Calculated properties

HSE06 ΔSCF on r²SCAN+rVV10 geometries run on amorphous Al2O3 with 7.2 OH per nm², surface O atom (bonded to H and 2 Al, and to Zr of the adsorbate; donating an H bond to O; 1.2 Å below the adsorbate-free surface's top heavy atom) beside intact adsorbed Zr(NEtMe)4, coverage 0.45 per nm² (remark: its lab check passed, but had no case like this; one small patch, and a learned potential made the glass; the surface is metastable, as it has a lower form; at best metastable, as a reacted form is lower; a bond of the surface opens) finished: core-level O 1s binding energy (from the vacuum level of the adsorbate-free surface, calibrated to one measured line) = 537.23 eV, core-level O 1s binding-energy shift (relative to the substrate's own line) = 1.24 eV
HSE run on silicon carbodiimide nitride (Si₂CN₄) (space group Aea2), Ru_C defect finished: emission width at 300 K (electron capture at charge 0) = 0.74 eV
HSE06 ΔSCF on r²SCAN+rVV10 geometries run on GaN(10-10), with one OH on each top Ga and one H on each top N, Hf atom (in C8H25HfN4; bonded to 4 N, and to 2 O of the surface) of reacted Hf(NMe2)4 (split into C6H18HfN3 (on O) and C2H7N (with H from the slab, with no bond to the surface)), coverage 1.01 per nm² (remark: not checked against measurements; other products may be lower; less sure for a transition metal in a compound) finished: core-level Hf 4f7/2 binding-energy shift (relative to Hf bonded to 4 N in gaseous Hf(NMe2)4) = -0.42 eV
GGA-PBEsol run on antipolar orthorhombic (Pbca) ZrO2 with Pr on 18.8% of the cation sites and compensating vacancies on 4.69% of the O sites, stress-free, one quasi-random Zr26Pr6O61 cell (remark: not checked against measurements) finished: shortest edge of the pseudocubic cell = 5.154 Å, middle edge of the pseudocubic cell = 5.173 Å, longest edge of the pseudocubic cell = 5.264 Å
ωB97X-D3(BJ) run on the gas-phase ligand exchange In(CH3)F2 + Al(CH3)3 → In(CH3)2F + Al(CH3)2F finished: In-F distance (reacting bond in the first reactant) = 1.95 Å, In-F Mayer bond order (reacting bond in the first reactant) = 0.84, Hirshfeld charge on the In in the first reactant = 0.81 e, Al-C distance (reacting bond in the second reactant) = 1.96 Å, Al-C Mayer bond order (reacting bond in the second reactant) = 1.05, Hirshfeld charge on the Al in the second reactant = 0.59 e
GGA-PBEsol run on amorphous solid Ti₇₂B₁₈N₁₀, melt-quenched (remark: a learned potential made the glass) finished: density of states at the Fermi level = 0.97 states/(eV atom)
r²SCAN+rVV10 run on magnesium- and tin-codoped wurtzite GaN, with 8.33% and 8.33% of cation sites occupied, respectively, stress-free, one quasi-random Ga40Mg4Sn4N48 cell, uniform polarization reversal through the layered hexagonal structure (remark: this method missed its lab check; real films switch at far lower fields) finished: intrinsic coercive field from the path's steepest slope (forward) = 35.7 MV/cm, intrinsic coercive field from the path's steepest slope (backward) = 34.4 MV/cm
HSE run on 4H-SiC (space group P63mc), C on Si's site next to Cl on C's site, 4H polytype, charge +2, spin 1/2, on the hexagonal site of Si and the quasi-cubic site of C, about Cs symmetry, nucleus: C with 1 C at 1.57 Å and 3 Si at 1.91 to 1.95 Å, 1.57 Å from the atom with the most spin, mean of 2 alike finished: isotropic ¹³C hyperfine coupling a = -17.2 MHz, axial ¹³C hyperfine coupling b (A∥ = a + 2b) = 1.71 MHz, net spin on the atom (in its Voronoi cell) = 0.015 electrons, net s spin on the atom (in its PAW sphere) = -0.003 electrons, net p spin on the atom (in its PAW sphere) = -0.008 electrons
RPBE//rev-vdW-DF2 run on reaction 3/4 Co(s) + N2O(g) → 1/4 Co3O4(s) + N2(g) (remark: not checked against measurements) finished: electronic reaction energy = -1.91 eV, reaction free energy with each gas at 1 bar (200 °C) = -1.84 eV, reaction free energy with each gas at 1 bar (300 °C) = -1.82 eV, reaction free energy with each gas at 1 bar (400 °C) = -1.80 eV
r²SCAN+rVV10//rev-vdW-DF2 run on RhCl adsorbed on Si-terminated MnP-type RhSi(011) (axes b < a < c) precovered with 3.8 Cl per nm², 1.58 nm² cell (remark: the same calculation in rev-vdW-DF2 missed its lab check on clean surfaces; an adsorbed state may be short-lived) finished: change in adsorption energy from the clean surface (positive if weaker) = -0.03 eV
HISS + transition-state theory with r²SCAN prefactors run on oxygen vacancy in 1:4:1 amorphous In-Ga-Zn oxide (In:Ga:Zn cation ratio), 174-atom sample no. 6 (remark: a learned potential made the glass; not checked against measurements; corrected for the glass's own relaxation) finished: log10 of the defect's diffusivity in cm²/s (charge +2, at 100 °C) = -28.7, log10 of the defect's diffusivity in cm²/s (charge +2, at 200 °C) = -23.1
r²SCAN+rVV10 run on MgCp2 adsorbed on fluorinated anatase TiO2(101), with 5.2 terminal F and 5.2 bridging F per nm², coverage 0.86 per nm², intact (remark: not checked against measurements; partly dissociated, with a bond stretched by over 18%; the gap nearly closes, so it's sensitive to the cell and method) finished: adsorption energy (negative if bound) = -1.34 eV
ωB97X-D3(BJ) run on the product complex of the gas-phase ligand exchange HfH3Cl + SiH4 → HfH4 + SiH3Cl, singlet finished: entropy at 298 K and 1 bar relative to the separated reactants = -138.9 J/(mol K), Hf-Si distance (additional bond between the two reactants) = 2.65 Å, Hf-Si Mayer bond order (additional bond between the two reactants) = 0.56, Hf-H distance (additional bond between the two reactants) = 2.14 Å, Hf-H Mayer bond order (additional bond between the two reactants) = 0.24, H-Si distance (additional bond between the two reactants) = 1.75 Å
PBEsol on HSE06 geometries run on HfZrO4 (space group Pc), Si on Hf's site next to interstitial O, polar orthorhombic phase, Hf and Zr in alternate (001) planes, charge -1, spin 1/2, about C1 symmetry (remark: this charge is never the stable one) finished: net spin on all the Hf atoms = 0.01 electrons, net spin on all the O atoms = 1.01 electrons, net spin on all the Si atoms = 0.00 electrons, net spin on all the Zr atoms = -0.02 electrons
G0W0@ωB97X-D3(BJ)//ωB97X-D3(BJ) run on gaseous WCl6, name: tungsten hexachloride (remark: not checked against measurements) finished: binding energy of occupied level 7 (counted from the highest, with levels of like energy grouped) = 25.3 eV, binding energy of occupied level 8 (counted from the highest, with levels of like energy grouped) = 26.2 eV
r²SCAN run on an extra Zn atom in amorphous Zn2SiO4, Fermi level at mid-gap (remark: not checked against measurements; a learned potential made the glass) finished: most stable charge state = 2 e